1. additional Cu atom dissolved in a-SiC:H (42% H), mean over cells' lowest sites: DD-PBE0 on r2SCAN geometries (remark: not checked against measurements; the glass is a bond-switching model) charge-state transition level (+/0) referenced to the VBM 1.90 eV, charge-state transition level (0/−) referenced to the VBM 2.14 eV
2. 3C-SiC (F-43m), Er on C's site: HSE06 (remark: a less sure level; a lower state may be missing; a charge may not be stable; not checked against measurements; 4f levels left out) charge-state transition level (2+/+) referenced to the VBM 1.64 eV, charge-state transition level (2+/+) under the CBM 0.58 eV
3. interstitial Co impurity in hydrogenated silicon nitride dielectric (amorphous SiN:H, [H] = 20 at.%), mean over cells' lowest sites: HSE06 on r2SCAN geometries (remark: not checked against measurements; the glass is a bond-switching model; the guest binds to a flaw of the glass in some cells; this method may prefer other sites) charge-state transition level (2+/+) referenced to the VBM 1.68 eV
4. InAl7N8 (Cm), interstitial B, an ordered alloy: r2SCAN with HSE06 band edges (remark: a lower state may be missing; the host's gap may be too narrow) charge-state transition level (2+/+) referenced to the VBM 2.93 eV, charge-state transition level (2+/+) under the CBM 1.60 eV, charge-state transition level (+/0) referenced to the VBM 3.75 eV, charge-state transition level (+/0) under the CBM 0.78 eV, charge-state transition level (0/−) referenced to the VBM 4.23 eV, charge-state transition level (0/−) under the CBM 0.30 eV